First-principles data

r2SCAN predicts that Sc3Hf2AlRh6 (Immm) (-2.4% biaxial strain in the (010) plane) has a lowest ω_opt(Γ) (< 0 if imaginary) of 93.79 1/cm.

PBEsol gives CoNb2Ti (Imm2) a lowest ω_opt(Γ) (< 0 if imaginary) of 109.7 1/cm.

PBEsol predicts that AlBiTe3 (P2_1/m) has a lowest ω_opt(Γ) (< 0 if imaginary) of 29.55 1/cm, a lattice thermal conductivity at 300 K, averaged over x, y and z of 1.147 W/(m·K) and an isotropic average of the lattice thermal conductivity tensor at 300 K in the absence of isotopic disorder of 1.151 W/(m·K).

PBEsol gives ordered Cs0.25K0.75H (I4/mmm) ((001)-plane biaxial strain: +1.6%) a lowest ω_opt(Γ) (< 0 if imaginary) of 57.76 1/cm, a direction-averaged optical dielectric constant of 2.958, a mean long-wavelength refractive index of 1.720 and a linear birefringence (e-ray index minus o-ray index) of -0.008.

PBEsol predicts that KCuCl2 (I-42d) (+1.5% biaxial strain in the (001) plane, other dimensions held) has a lowest ω_opt(Γ) (< 0 if imaginary) of 48.58 1/cm.

PBEsol gives Al2BGa3P6 (P3m1) a lowest ω_opt(Γ) (< 0 if imaginary) of 53.88 1/cm.

r2SCAN predicts that AgAlS2 (R-3m) has a lowest ω_opt(Γ) (< 0 if imaginary) of 67.22 1/cm, a direction-averaged optical dielectric constant of 6.356, a mean long-wavelength refractive index of 2.521 and a linear birefringence (e-ray index minus o-ray index) of 0.248. As measured, AgAlS2 (chalcopyrite, I-42d) has a refractive index of 2.3.

r2SCAN gives chalcopyrite AgAlSe2 (I-42d) a lowest ω_opt(Γ) (< 0 if imaginary) of 27.74 1/cm and a c-axis κ_lat at 300 K of 0.813 W/(m·K).

r2SCAN+D3(BJ)-ATM predicts that HKRb2Te (P4/mmm) (ε_[100] = +2%, uniaxial) has a lowest ω_opt(Γ) (< 0 if imaginary) of 39.56 1/cm, a direction-averaged optical dielectric constant of 3.582 and a mean long-wavelength refractive index of 1.893.

PET-MAD-S 1.6 (machine-learned potential) gives AuPd3Zn4 (P4/mmm) a lowest ω_opt(Γ) (< 0 if imaginary) of 49.70 1/cm.

r2SCAN predicts that Al3As2CuSe2 (P-4m2) (lattice fixed to that of CuAl3As2Te2) has a lowest ω_opt(Γ) (< 0 if imaginary) of 57.87 1/cm.

PET-OMAD-S (machine-learned potential) gives MgSc2HfN4 (P2/m) (+3% uniaxial strain along [100]) a lowest ω_opt(Γ) (< 0 if imaginary) of 114.7 1/cm.

r2SCAN gives MgTi2Cr (P4/mmm) a lowest ω_opt(Γ) (< 0 if imaginary) of 109.7 1/cm.

LDA predicts that Pb3SnSeTe3 (P4/mmm) has a lowest ω_opt(Γ) (< 0 if imaginary) of -40.10 1/cm.

r2SCAN predicts that C2TiW2 (Immm) has a lowest ω_opt(Γ) (< 0 if imaginary) of 152.5 1/cm.

PBEsol gives Br2ClTl3 (Immm) a lowest ω_opt(Γ) (< 0 if imaginary) of 24.88 1/cm, a direction-averaged optical dielectric constant of 5.146 and a mean long-wavelength refractive index of 2.268.

r2SCAN predicts that HfNZr (P3m1) has a lowest ω_opt(Γ) (< 0 if imaginary) of 133.7 1/cm, a phonon-induced electrical resistivity parallel to the basal plane at 300 K of 59.12 μΩ cm, a phonon contribution to the c-axis resistivity at 300 K of 54.76 μΩ cm, an electron-phonon coupling strength λ of 0.790 and an electron MFP at 300 K of 2.364 nm.

PET-MAD-S 1.6 (machine-learned potential) gives N2Sc2Ti (R-3m) a lowest ω_opt(Γ) (< 0 if imaginary) of 149.5 1/cm.

MACE-MPA-0+D3(BJ) (machine-learned potential) gives Cu2SnS3 (Cc) a lowest ω_opt(Γ) (< 0 if imaginary) of 54.29 1/cm.

r2SCAN gives MgCd3Te4 (P3m1) a lowest ω_opt(Γ) (< 0 if imaginary) of 24.40 1/cm.

MACE-MPA-0 (machine-learned potential) predicts that CuNiTe (P4/nmm) has a lowest ω_opt(Γ) (< 0 if imaginary) of 45.22 1/cm.

r2SCAN predicts that CuSc3P2Te2 (P-4m2) has a lowest ω_opt(Γ) (< 0 if imaginary) of 43.61 1/cm.

PBEsol gives In4Rh3 (Cmmm) a lowest ω_opt(Γ) (< 0 if imaginary) of 73.01 1/cm, an electron-phonon coupling strength λ of 0.283 and an electron MFP at 300 K of 11.54 nm.

PBEsol predicts that Co2NiSn2 (R3m) has a lowest ω_opt(Γ) (< 0 if imaginary) of 100.9 1/cm.